Calculated properties

At the HSE level, NaDySe2 (space group R-3m, #166) (remark: 4f levels left out) shows a calculated smallest direct gap of 3.63 eV.
At the r2SCAN+rVV10 level, AgYTe2 (space group P-421m, #113) shows a B_0 of 47 GPa.
According to HSE, RaCu2S2 (space group I4/mmm, #139) has a calculated band gap of 1.67 eV.
According to HSE, TlAu3S2 (space group R-3m, #166) has a calculated smallest direct gap of 1.94 eV.
At the r²SCAN level, La2O2(SeO3) (space group Cmc21, #36) shows a ΔH_f of -2.77 eV/atom.
According to DD-RSH-CAM with spin-orbit coupling, Tl4GeS4 (space group Cc, #9) has a calculated minimum direct energy gap less the fundamental gap with the dielectric-dependent range-separated hybrid DD-RSH-CAM of 0.17 eV.
According to r²SCAN, Ba4Ti3SiO12 (space group R-3m) has an atomic volume of 13.1 A^3/atom.
According to r2SCAN+rVV10, GeSbI2 (space group P-3m1, #164) has a ΔH_f of -0.21 eV/atom.
At the r²SCAN level, ScNbO4 (space group P21/c, #14) shows a shear modulus G of 101 GPa and a Young's modulus E of 260 GPa.
At the r2SCAN+U level, Pb2FeVO6 (space group Amm2, #38) shows an atomic volume of 12.7 A^3/atom.
According to r2SCAN+D4, AuTeBr8 (space group P-1, #2) has a calculated band gap of 1.12 eV.
According to HSE, NbRhPb (space group F-43m, #216) has a calculated smallest direct gap of 1.63 eV.